Computed values

crystal & symmetry & functional & remark & result \\
\hline
F-43m CuBr(100) on P21/c ZnAs2(100) & - & r2SCAN+rVV10 with HSE06 band edges & - & valence band offset (CuBr relative to ZnAs2) -0.388 eV; conduction band offset (CuBr relative to ZnAs2) 0.919 eV \\
tetragonal In2Rh2RuHf & P4mm, No. 99 & DFT (PBEsol) & - & formation energy from the elements -0.5 eV per atom \\
film of Fm-3m potassium bromide (100) on Pa-3 MgSe2(100) & - & r2SCAN+rVV10 with HSE06 band edges & - & valence band offset (KBr relative to MgSe2) -1.83 eV; conduction band offset (KBr relative to MgSe2) 1.02 eV \\
P63/mmc niobium diselenide (0001)/C2/m tantalum diarsenide (10-1) junction, fit 2 & - & r2SCAN+rVV10 & - & work of separation W_sep 0.381 J/m2; shortest interfacial contact distance 2.69 Å; contact potential difference 0.656 eV \\
Pnma phosphorus pentoxide (100)/Fm-3m hafnium oxide (110) junction & - & r2SCAN+rVV10 & - & work of separation W_sep 0.468 J/m2; shortest interfacial contact distance 2.28 Å; interface dipole potential -0.955 eV \\
hexagonal NiTaB & P-62m, No. 189 & r2SCAN meta-GGA & - & shear modulus G 148 GPa; modulus of elasticity 379 GPa \\
1L-zirconium diselenide/1L-tellurium dioxide & - & r2SCAN+rVV10 with HSE06 band edges & - & conduction band offset (ZrSe2 relative to TeO2) -1.95 eV \\
chromium(110)/potassium tantalate (110) & - & r2SCAN+rVV10 & - & equilibrium interfacial distance d0 1.28 Å \\
film of P4mm barium titanate (100) on P63/mmc indium monoselenide (0001) & - & r2SCAN+rVV10 with HSE06 band edges & - & valence band offset (BaTiO3 relative to InSe) -1.55 eV; conduction band offset (BaTiO3 relative to InSe) 0.617 eV \\
film of P63/mmc cobalt(0001) on P63mc gallium nitride (0001)A & - & r2SCAN+rVV10 with HSE06 band edges & this method failed a lab check: a barrier's change between two metals on one substrate & n-type Schottky barrier height 1.42 eV; p-type Schottky barrier height 1.78 eV \\
film of Fm-3m gold(111) on P63/mmc tungsten diselenide (0001) & - & r2SCAN+rVV10 with HSE06 band edges & this method failed a lab check: a barrier's change between two metals on one substrate & n-type Schottky barrier height 0.757 eV; p-type Schottky barrier height 0.659 eV \\
film of P-6m2 LiPd(10-10) on Fm-3m calcium sulfide (100) & - & r2SCAN+rVV10 with HSE06 band edges & this method failed a lab check: a barrier's change between two metals on one substrate & n-type Schottky barrier height 0.918 eV; p-type Schottky barrier height 2.48 eV \\
film of Fm-3m titanium nitride (100) on C2/m Ga4GeO8(20-1) & - & r2SCAN+rVV10 with HSE06 band edges & this method failed a lab check: a barrier's change between two metals on one substrate & n-type Schottky barrier height -0.335 eV; p-type Schottky barrier height 4.58 eV \\
film of 4H silicon carbide (0001)A on F-43m boron phosphide (111)B & - & r2SCAN+rVV10 with HSE06 band edges & - & valence band offset (SiC relative to BP) -1.97 eV; conduction band offset (SiC relative to BP) -0.775 eV \\
tetragonal BeW2 & I4/mcm, No. 140 & DFT (PBEsol) & - & bulk modulus K 283 GPa \\
P-3m1 calcium iodide (0001)/I4/m digallium pentatelluride (101) junction, fit 2 & - & r2SCAN+rVV10 & - & work of separation W_sep 0.152 J/m2; shortest interfacial contact distance 3.74 Å; interface dipole potential -0.118 eV \\
F-43m ZnSe(110) on R-3m CdCN2(01-12), fit 2 & - & r2SCAN+rVV10 & - & work of separation W_sep 0.417 J/m2; shortest interfacial contact distance 2.07 Å; interface dipole potential 0.368 eV \\
interface between Si0.5Y0.5O1.5N0.17 and 4H-SiC & - & r2SCAN meta-GGA & a learned potential made the glass & dielectric layer mass density 3.87 g/cm3; insulator ε∞ 3.18 \\
Ta3C2 & R-3m & r2SCAN meta-GGA & - & volume 13 Å³ per atom \\
film of Fm-3m calcium fluoride (111) on Fdd2 platinum tetrafluoride (110) & - & r2SCAN+rVV10 with HSE06 band edges & - & valence band offset (CaF2 relative to PtF4) -1.50 eV; conduction band offset (CaF2 relative to PtF4) 4.69 eV \\
Pm-3m BaNbO3(111)/Fm-3m gold(111) junction & - & r2SCAN+rVV10 & - & work of separation W_sep 2.97 J/m2; shortest interfacial contact distance 2.74 Å; contact potential difference -1.07 eV \\
Im-3m Mo(100) on Fm-3m TiC(100) & - & r2SCAN+rVV10 & - & work of separation W_sep 5.22 J/m2; shortest interfacial contact distance 2.08 Å; contact potential difference -0.557 eV \\
GdSi on Si(110) & - & r2SCAN with HSE06 band edges & 4f levels left out & n-type Schottky barrier height 0.468 eV; p-type Schottky barrier height 0.651 eV \\
Pna21 ZnSiN2(010) on 4H SiC(11-20) & - & r2SCAN+rVV10 with HSE06 band edges & - & valence band offset (ZnSiN2 relative to SiC) -1.56 eV; conduction band offset (ZnSiN2 relative to SiC) 0.183 eV \\